Calculated properties

When Mn2BaSb2 [I4/mmm, No. 139] is calculated with r2SCAN meta-GGA, the average manganese spin moment with its induced spin polarisation included is 4.59 μB. We ran r2SCAN meta-GGA on MnZnO2 [I-42d, No. 122] and found that its average manganese spin moment with its induced spin polarisation included is 4.87 μB. When GaFeLa2O6 [P21/c, No. 14] is calculated with r2SCAN+U, the average iron spin moment with its induced spin polarisation included is 5 μB. When OsLi5O6 [C2/m, No. 12] is calculated with r2SCAN meta-GGA, the average osmium spin moment with its induced spin polarisation included is 1 μB. We ran r2SCAN meta-GGA on VTiMnSe2S2 [Cm, No. 8] and found that its average manganese spin moment with its induced spin polarisation included is 4.76 μB and its average vanadium spin moment with its induced spin polarisation included is 2.79 μB. We ran r2SCAN+U on CsVO(PO4) [P212121] and found that its average vanadium spin moment with its induced spin polarisation included is 1 μB. When RbMnICl2 [P21/m] is calculated with r2SCAN+U+rVV10, the average manganese spin moment with its induced spin polarisation included is 5 μB. We ran r2SCAN meta-GGA on CoMo2 [I4/mcm, No. 140] (remark: With all its spins parallel, the crystal lies 12 meV per spin above this order in r2SCAN, which is far less than in the model. So its spins don't follow the model, and none of these values can be relied on) and found that its average cobalt spin moment with its induced spin polarisation included is 0.78 μB. When V4MnRu3 [P4/mmm] is calculated with r2SCAN meta-GGA, the average manganese spin moment with its induced spin polarisation included is 2.15 μB. When Mn4NbMg [F-43m, No. 216] is calculated with r2SCAN meta-GGA, the average manganese spin moment with its induced spin polarisation included is 2.28 μB. We ran r2SCAN meta-GGA on CoCs2O3 [Cmce, No. 64] and found that its average cobalt spin moment with its induced spin polarisation included is 4.53 μB. We ran r2SCAN+U on MoNa3F6 [P21/c, No. 14] and found that its average molybdenum spin moment with its induced spin polarisation included is 3 μB. We ran r2SCAN meta-GGA on Ti2Sc2Ge2C [I4/mmm, No. 139] and found that its average titanium spin moment with its induced spin polarisation included is 0.84 μB. We ran r2SCAN meta-GGA on IrMnLi2O6 [C2, No. 5] and found that its average manganese spin moment with its induced spin polarisation included is 2.77 μB and its average iridium spin moment with its induced spin polarisation included is 2.73 μB. We ran r2SCAN meta-GGA on RuRhF6 [R-3, No. 148] and found that its average ruthenium spin moment with its induced spin polarisation included is 1 μB. When lithium nickel oxide [P21/c, No. 14] is calculated with r2SCAN+U, the average nickel spin moment with its induced spin polarisation included is 1 μB. We ran r2SCAN meta-GGA on BiFeO4 [Cmmm] and found that its average iron spin moment with its induced spin polarisation included is 4.81 μB. When NiBa2Te4O10Cl2 [P-1, No. 2] is calculated with r2SCAN+U, the average nickel spin moment with its induced spin polarisation included is 2 μB. We ran r2SCAN meta-GGA on MnSbF2 [R-3m, No. 166] and found that its average manganese spin moment with its induced spin polarisation included is 4.93 μB. When Mn2RaAs2 [I4/mmm, No. 139] is calculated with r2SCAN meta-GGA, the average manganese spin moment with its induced spin polarisation included is 4.49 μB. We ran r2SCAN meta-GGA on Sr2Y2Cu2O7 [Ima2] and found that its average copper spin moment with its induced spin polarisation included is 0.63 μB. When InMnCl6 [C2, No. 5] is calculated with r2SCAN+U+rVV10, the average manganese spin moment with its induced spin polarisation included is 4 μB. When Fe2La3Si7 [Cmmm, No. 65] is calculated with r2SCAN meta-GGA (remark: With all its spins parallel, the crystal lies 26 meV per spin above this order in r2SCAN, which is far less than in the model. So its spins don't follow the model, and none of these values can be relied on), the average iron spin moment with its induced spin polarisation included is 1.32 μB. When Ta2Co3P [P63/mmc] is calculated with r2SCAN meta-GGA, the average tantalum spin moment with its induced spin polarisation included is 0.18 μB and the average cobalt spin moment with its induced spin polarisation included is 0.14 μB. We ran r2SCAN+U on MnNb2O6 [C2/m] and found that its average manganese spin moment with its induced spin polarisation included is 5 μB. When Ba3Rh2O7 [I4/mmm] is calculated with r2SCAN meta-GGA, the average rhodium spin moment with its induced spin polarisation included is 1.06 μB. We ran r2SCAN meta-GGA on V2SnO6 [C2/m, No. 12] and found that its average vanadium spin moment with its induced spin polarisation included is 1 μB. We ran r2SCAN meta-GGA on Sr4CaCr2O6S2 [P-4m2] and found that its average chromium spin moment with its induced spin polarisation included is 3 μB. When KNiIrCl6 [P312] is calculated with r2SCAN+U+rVV10, the average nickel spin moment with its induced spin polarisation included is 2 μB. When MnZrGe [P-62m, No. 189] is calculated with r2SCAN meta-GGA, the average manganese spin moment with its induced spin polarisation included is 2.87 μB. We ran r2SCAN+U on KEuVO4 [Cmcm] and found that its average europium spin moment with its induced spin polarisation included is 6.99 μB. When CuVSb [I4/mmm, No. 139] is calculated with r2SCAN meta-GGA (remark: With all its spins parallel, the crystal lies 64 meV per spin above this order in r2SCAN, which is far less than in the model. So its spins don't follow the model, and none of these values can be relied on), the average vanadium spin moment with its induced spin polarisation included is 1.45 μB.